{"formula": "TaSi2", "sg": "P6222, no. 180", "case": "C bound to the Si vacancy, C adjacent to 5 Si and 5 Ta", "xc": "r2SCAN", "shortest C-Si distance [Å]": 2.38, "shortest C-Ta distance [Å]": 2.40, "distance of C from the nearest ideal Si site (a vacated one) [Å]": 0.13}